When a Sb atom (in H2Sb; bonded to 2 H, and to 3 Cu of the surface) of reacted SbH3 (split into H2Sb (on Cu) and H (on Cu)) on bare (111)-oriented copper surface (adsorbate coverage of 1.14 per nm²) is calculated with PBEsol ΔSCF on r²SCAN+rVV10 geometries (remark: not checked against measurements; other products may be lower), the XPS chemical shift of Sb 3d5/2 vs. Sb bonded to 3 H in SbH3(g) (adsorbate-free surface work function added) is -2.46 eV.